Computed values

formula & symmetry & experiment & method & net magnetization [Bohr magnetons per atom] \\
\hline
orthorhombic Mn$_{5}$Al$_{2}$B$_{2}$ (manganese aluminum boride) & Cmce, #64 & - & r²SCAN & 0.00 \\
triclinic C$_{2}$H$_{9}$FeNO$_{7}$P$_{2}$ & P$\bar{1}$, #2 & - & r²SCAN+U+rVV10 & 0.00 \\
tetragonal Pu$_{4}$PS$_{3}$ & I4/mmm, #139 & - & r²SCAN & 0.00 \\
cubic Rb$_{2}$LiEuBr$_{6}$ (rubidium lithium europium bromide) & Fm$\bar{3}$m, #225 & - & r²SCAN+rVV10 & 0.00 \\
tetragonal YCrGa$_{5}$ intermetallic & P4/mmm, #123 & - & r²SCAN & 0.42 \\
tetragonal Mn$_{4}$Pd$_{15}$Bi intermetallic & P4/mmm, #123 & - & r²SCAN & 0.00 \\
orthorhombic CaV$_{4}$O$_{10}$ (calcium vanadium oxide) & Pmm2, #25 & - & r²SCAN+U & 0.00 \\
ScMgSb & P4/nmm & - & r²SCAN & 0.19 \\
triclinic Tl$_{3}$Fe$_{2}$Br$_{8}$ (thallium iron bromide) & P1, #1 & - & r²SCAN+U+rVV10 & 0.00 \\
tetragonal ReK$_{2}$Br$_{5}$Cl & I4mm, #107 & - & r²SCAN+rVV10 & 0.00 \\
cubic VFeRuZn intermetallic & F$\bar{4}$3m, #216 & - & r²SCAN & 0.00 \\
Sc6NiAl2 & P-62m & - & r²SCAN & 0.35 \\
Tl3In3USe8 & R-3m, no. 166 & - & r²SCAN+rVV10 & 0.00 \\
tetragonal BaLa$_{2}$CuO$_{5}$ (barium lanthanum copper oxide) & I4cm, #108 & BaLa2CuO5 (La 422-phase, tetragonal P4/mbm): saturation moment per atom = 0.95 μB (per Cu atom) & r²SCAN+U & 0.11 \\
orthorhombic Na$_{2}$V$_{3}$O$_{13}$P$_{2}$ & Pccn, #56 & - & r²SCAN+U & 0.05 \\
monoclinic Ag$_{3}$InCl$_{8}$ (silver indium chloride) & C2/m, #12 & - & r²SCAN+rVV10 & 0.06 \\
triclinic Sr$_{16}$Ti$_{12}$O$_{39}$ (strontium titanium oxide) & P1, #1 & - & r²SCAN+U & 0.01 \\
orthorhombic V$_{12}$Zn$_{3}$Si (vanadium zinc silicide) & Pmmm, #47 & - & r²SCAN & 0.00 \\
monoclinic Ba$_{2}$UCu$_{2}$As$_{4}$ (barium uranium copper arsenide) & C2/m, #12 & - & r²SCAN+rVV10 & 0.00 \\
monoclinic Ba$_{6}$RhAg$_{3}$ intermetallic & P2$_{1}$/c, #14 & - & r²SCAN & 0.04 \\
monoclinic Na$_{3}$Sr$_{2}$MoO$_{6}$ (sodium strontium molybdenum oxide) & C2/m, #12 & - & r²SCAN+U & 0.00 \\
monoclinic V$_{3}$Ni$_{6}$Al intermetallic & P2$_{1}$/m, #11 & - & r²SCAN & 0.00 \\
orthorhombic Co$_{2}$CeGeN & Cmcm, #63 & - & r²SCAN & 0.00 \\
triclinic CrTiO$_{3}$ (chromium titanium oxide) & P1, #1 & - & r²SCAN+U & 0.00 \\